Computed values

AlCrSbO6 (P4_2nm, #102), (100) face, terminated by 3 O, with AlCrSb beneath, from the bulk band edges by r²SCAN+U → ionization potential 8.02 eV
LiCa3OsO6 (R-3c, #167), (10-11) face, terminated by half a plane of LiCa, with O beneath, from the bulk band edges by DFT-r2SCAN → ionization potential 4.05 eV
Mg5TeSe4 (I-4m2, #119), (1110) face, Mg5TeSe4-terminated, with Mg5TeSe4 beneath, from the bulk band edges by r²SCAN+rVV10 → ionization potential 5.87 eV
Ba3SrIrO6 (R-3c, #167), (10-11) face, terminated by half a plane of Ba, with O beneath, from the bulk band edges by DFT-HSE06 (remark: The ionisation energy lies outside the usual range, so it may be wrong) → ionization potential 4.18 eV
Ba3Al3P5 (R-3c), (10-11) surface, ending in Al over Al and P, from the bulk band edges by DFT-HSE06 → ionization potential 5.01 eV
Cu2WO4 (P-1), (001) surface, ending in half a plane of Cu over CuO, from the bulk band edges by DFT-r2SCAN → ionization potential 5.32 eV
Gd2NCl3 (Pbcn, #60), (110) face, terminated by half a plane of Cl, with Cl, pattern: 2 of 2 that end so beneath, from the bulk band edges by DFT-r2SCAN → ionization potential 6.57 eV
Ca4GeSe5 (I4, #79), (100) face, CaSe-terminated, with CaSe and CaSe beneath, from the bulk band edges by DFT-HSE06 → ionization potential 4.73 eV
Fe2GeO5 (P-1, #2), (011) face, O-terminated, with O and Fe beneath, from the bulk band edges by r²SCAN+U → ionization potential 7.49 eV
CuAuSe4 (P2_1/m, #11), (10-1) face, Se-terminated, with 2 Se beneath, from the bulk band edges by DFT-r2SCAN → ionization potential 5.16 eV
DyPS4 (I4_1/acd, #142), (101) face, terminated by 3 S, with Dy2S2 beneath, from the bulk band edges by DFT-r2SCAN (remark: 4f levels left out) → ionization potential 6.26 eV
SrCuAs (P6_3/mmc, #194), (10-11) face, terminated by half a plane of Sr, with Cu beneath, from the bulk band edges by DFT-r2SCAN → ionization potential 2.11 eV
LaAuSe2 (Pbcm, #57), (001) face, terminated by half a plane of AuSe, with LaSe beneath, from the bulk band edges by DFT-HSE06 → ionization potential 6.07 eV
KPrF4 (Pnma, #62), (100) face, terminated by half a plane of F, with 2 F and F beneath, from the bulk band edges by DFT-r2SCAN (remark: 4f levels left out) → ionization potential 8.57 eV
NdPS (Pnma, #62), (001) face, S-terminated, with S and Nd beneath, from the bulk band edges by DFT-r2SCAN (remark: 4f levels left out) → ionization potential 5.48 eV
LaMn4O(BO3)3 (Cm), (010) surface, ending in O over B, from the bulk band edges by DFT-HSE06 → ionization potential 7.36 eV
CrSb(PO4)2 (P2_1/m, #11), (010) face, terminated by 2 O, with CrSbP2O4 beneath, from the bulk band edges by DFT-HSE06 → ionization potential 8.27 eV
Ba2CoWO6 (Fm-3m, #225), (111) face, terminated by half a plane of Co, with BaO3 beneath, from the bulk band edges by r²SCAN+U → ionization potential 4.45 eV
HgF2 (Fm-3m, #225), (111) face, F-terminated, with Hg beneath, from the bulk band edges by DFT-HSE06 → ionization potential 9.34 eV
YI3 (R-3, #148), (0001) face, terminated by 3 I, with 2 Y beneath, from the bulk band edges by DFT-HSE06 → ionization potential 6.99 eV
C18H30CdN4O6S2 (P-1), (001) surface, ending in H over 2 H, OH, H and C2H2, from the bulk band edges by r²SCAN+rVV10 → ionization potential 5.49 eV
Li3NbO4 (P2/c, #13), (011) face, Li2O-terminated, with O beneath, from the bulk band edges by DFT-r2SCAN → ionization potential 6.61 eV
Cs2H2SiP4O14 (P-1, #2), (10-1) face, terminated by H (out of HP), with O, Cs, O, P (out of HP) and O beneath, from the bulk band edges by DFT-r2SCAN → ionization potential 6.54 eV
C3H6KO7P (P2_12_12_1, #19), (001) face, H-terminated, with half a plane of H, O (out of CO), H, C (out of CO), half a plane of H and CP beneath, from the bulk band edges by DFT-HSE06 → ionization potential 6.92 eV
CaWO4 (I41/a), (101) surface, ending in O over O, W and O, from the bulk band edges by DFT-r2SCAN → ionization potential 9.62 eV
SnGe2Si (I-42d, #122), (101) face, terminated by half a plane of Ge, with Sn beneath, from the bulk band edges by DFT-r2SCAN → ionization potential 4.43 eV
Mg4CdS5 (I-4m2, #119), (100) face, Mg4CdS5-terminated, with Mg4CdS5 beneath, from the bulk band edges by DFT-r2SCAN → ionization potential 6.60 eV
Ba2LaSbO6 (R-3, #148), (11-20) face, terminated by half a plane of O, with O beneath, from the bulk band edges by DFT-r2SCAN → ionization potential 5.98 eV
Mo2SeS3 (P-6m2), (0001) surface, ending in Se over Mo, from the bulk band edges by r²SCAN+rVV10 → ionization potential 5.35 eV
Ti2FeNiSb2 (R3m), (10-11) surface, ending in Ni over Sb, from the bulk band edges by DFT-r2SCAN → ionization potential 4.41 eV
TlNdTe2 (R-3m), (10-110) surface, ending in Te over TlNd, from the bulk band edges by DFT-HSE06 (remark: 4f levels left out) → ionization potential 4.31 eV
triclinic NiV2O6, (11-1) face, terminated by 3 O, with Ni beneath, from the bulk band edges by DFT-HSE06 → ionization potential 8.26 eV